According to rev-vdW-DF2//r2SCAN+rVV10, the reaction GaMe3 → C3H8Ga* + H* (by C-H scission, on the surface's metal atoms; GaMe3 = trimethylgallium) on clean TiN (100) facet (1.16 nm² cell) (remark: not checked against measurements) has a reaction energy (from the separated reactants to the adsorbed products) of -0.05 eV. At the r2SCAN+rVV10 level, the reaction Si-H + NH3 → Si-NH2 + H2 of one molecule with one Si-H bond in hydrogenated amorphous silicon carbonitride (SiCN:H) with 39% H (modelled as Si36N22C28H54) (mean over 3 typical bonds) (remark: this method missed its lab check on reaction energies; the glass is a bond-switching model; at some sites it includes a lasting rearrangement of the glass) shows a reaction energy (from the free gas and the empty glass, with the by-product removed to the gas, negative if favourable) of -0.42 eV. At the r2SCAN+rVV10//rev-vdW-DF2 level, the elementary step SiH₃Cl* → SiH₂Cl* + H* on NiSi(111) (Ni/Si termination, Si precoverage 2.6 nm⁻²) (1.16 nm² cell) (remark: not checked against measurements) shows a reaction energy (each species adsorbed separately) of -0.87 eV. At the optB88-vdW//rev-vdW-DF2 level, the elementary step CH₂C(CH)CH₂* + * → CH₂C(C)CH₂* + H* on θ-CuAl₂(001) with Al termination (remark: not checked against measurements; the surface itself rearranges) shows a reaction energy (each species adsorbed separately) of 0.41 eV. According to r2SCAN+rVV10, the reaction MoCl5 → MoCl5* (between the inhibitors) at a full inhibitor layer of butanal (bound by butanal → C4H7O* + ½ H2; 5.9 per nm²) on bare Mo(110) slab (1.54 nm² cell) (remark: not checked against measurements; the inhibitors move aside, over an unknown barrier) has a reaction energy (from the separated reactants to the adsorbed products) of -2.20 eV. According to HSE06-D3(BJ)//r2SCAN+rVV10, the reaction SiH3Cl(g) → SiH2Cl* + H* (dissociative adsorption; SiH2Cl goes to the Ge atom and H to the Si atom) at neighbouring atoms of two dimers in one row (bare Si and bare Ge) on clean silicon (001) surface with a 2×1 reconstruction (2.36 nm² cell) (remark: not checked against measurements; a state with two lone dangling bonds may have a lower, spin-polarized form) has a reaction energy (from the separated reactants to the product) of -1.88 eV. According to r2SCAN+rVV10, the reaction Si-CH3 + HCl → Si-Cl + CH4 of one molecule with one Si-CH3 bond in methyl-terminated OSG (SiCOH) with Me/Si = 1.0 (Si₂₂C₂₂O₃₃H₆₆ cell) (at one 1.84 Å bond picked as typical, with the attacked Si bonded to 3 O and 1 C, and the leaving C to 3 H and 1 Si at angles of 110°, 111° and 112° to the bond) (remark: this method missed its lab check on reaction energies; the glass is a bond-switching model) has a reaction energy (from the free gas and the empty glass, with the by-product removed to the gas, negative if favourable) of -1.13 eV. At the HSE06-D3(BJ)//r2SCAN+rVV10 level, the reaction H2(g) + Cl* → H* + HCl(g) (exchange with a surface group; the two bonds swap partners) at a surface C atom at a step's edge on otherwise H-covered 4H-SiC(0001) with bilayer steps (a neighbouring C bears H, 2.62 nm² cell) (remark: not checked against measurements; other bonds change too) shows a reaction energy (from the separated reactants to the separated products) of -1.20 eV, a reaction energy (from the separated reactants to the adsorbed products, before desorption) of -1.43 eV and a desorption energy of the gaseous product of 0.23 eV. According to RPBE//rev-vdW-DF2, Rh(CH₃)Cl₂* + H* → RhCl₂* + CH₄* on RhAl(110) (Al/Rh termination) (remark: this method puts whole depositions too far uphill) has a reaction energy (each species adsorbed separately) of -0.73 eV. According to PBE0-D3(BJ) on r2SCAN+rVV10 geometries, the reaction Si-O + H2O → Si-OH + H-O of one molecule with one Si-O bond in amorphous Na₂Si₂O₅ network (at one 1.56 Å bond picked as typical, with the attacked Si bonded to 4 O, and the leaving O to 1 Si and 3 Na at angles of 112°, 113° and 144° to the bond) (remark: the same calculation in r2SCAN+rVV10 missed its lab check on reaction energies; a learned potential made the glass; other bonds change too; the search is unsure in glasses with a metal; the attacked bond doesn't fully break; includes a lasting rearrangement of the glass) has a reaction energy (from the free gas and the empty glass, negative if favourable) of 0.15 eV. At the r2SCAN+rVV10//rev-vdW-DF2 level, the reaction AlH2(acac)* → AlH2* + acac* on Al-terminated RuAl(100) (acac: acetylacetonate) (remark: this method puts whole depositions too far uphill) shows a reaction energy (each species adsorbed separately) of 1.45 eV. According to r2SCAN+rVV10, the reaction O-H* + HfCp(OMe)3 → O-Hf(C5H5)(OMe)2* + MeOH (HfCp(OMe)3 = (cyclopentadienyl)trimethoxohafnium) on amorphous Al2O3 with 7.2 OH per nm² (1.11 nm² cell) (remark: not checked against measurements; one patch of a glass that a learned potential made; the slab has a lower form) has a reaction energy (from the separated reactants to the adsorbed products) of -1.97 eV, a reaction energy (from the separated reactants to the separated products) of -1.54 eV and a desorption energy of the gaseous product of 0.43 eV. According to RPBE//rev-vdW-DF2, the reaction CH2CCH* → CHCCH* + H* on Ru(10-11) (remark: not checked against measurements) has a reaction energy (each species adsorbed separately) of -0.36 eV. According to rev-vdW-DF2, Al(N(CH₃)₂)2Br* → Al(N(CH₃)₂)Br* + N(CH₃)₂* on the Al-terminated Al₃Ta(110) surface (remark: this method puts whole depositions too far uphill) has a reaction energy (each species adsorbed separately) of 0.36 eV. According to HSE06-D3(BJ)//r2SCAN+rVV10, the reaction O-H* + Ru(EtCp)2 → O-Ru(EtCp)* + EtCpH (Ru(EtCp)2 = bis(ethylcyclopentadienyl)ruthenium) at a full inhibitor layer of 3-hexyne (bound by hexyne + H* → C6H11*; 2.7 per nm²), less one molecule per cell, on amorphous TiO₂ with 4.1 OH/nm² (1.46 nm² cell) (remark: not checked against measurements; one patch of a glass that a learned potential made) has a reaction energy (from the separated reactants to the adsorbed products) of 0.10 eV. At the rev-vdW-DF2 level, the dissociation of adsorbed SiClCH₃ into adsorbed SiCH₃ and adsorbed Cl on the Ru/Si-terminated (110) surface of CsCl-type RuSi (remark: not checked against measurements) shows a reaction energy (each species adsorbed separately) of 0.47 eV.